DFT results

r2SCAN on r2SCAN+rVV10 geometries gives a polar o-phase (Pca21) HfO2 (101) film with 7 layers of metal ions and vacuum on both sides (polar axis along c, clean surfaces) (remark: not checked against measurements; includes the effect of the field from its faces' net charge; it may have no barrier to the lower form; only metastable) a slab energy in excess of the bulk crystal divided by the total area of both surfaces of 2.066 J/m2 and an energy measured from that of the bulk P21/c monoclinic structure of 732.2 meV per cation.